DFT results

[r2SCAN+rVV10] Bi2ZrS5 (C2/m): ρ = 5.12 g/cc, energy of cohesion = 4.19 eV atom⁻¹
[r2SCAN+rVV10] orthorhombic Rb₂PdTe₂ (Immm): ρ = 4.79 g/cc, decomposition energy (negative if stable) = 43 meV per atom, energy of cohesion = 3.12 eV atom⁻¹
[DFT-r2SCAN] tetragonal CsPd₄SiP₂ (P4/mmm): ρ = 6.62 g/cc, energy of cohesion = 4.10 eV atom⁻¹, density of states at the Fermi level = 0.48 per eV per atom
[DFT-r2SCAN] orthorhombic TbMgNi₄H₄ (Pmn2₁): ρ = 7.29 g/cc, decomposition energy (negative if stable) = 58 meV per atom, density of states at the Fermi level = 0.19 per eV per atom